Simulation summary

| Formula | Symmetry | Functional | Formation energy referenced to the R3m phases of GeSb2STe3 and SnSb2STe3 [meV atom⁻¹] |
|---|---|---|---|
| monoclinic GeS3Sb6Sn2Te9 | Cm, monoclinic | rVV10 | -0.010 |